Computed values

Within PBE segregation energy in McLean's isotherm, Ag–0.6% Sc with a grain size of 42 nm and Σ5(310) grain boundaries is found to have a solute remaining in the grains of 0.291 at%.

Cu with 0.09% Ta, 200 nm grains and Σ5(100) twist boundaries was studied in PBE segregation energy in McLean's isotherm, where its solute remaining in the grains equals 0.055 at%.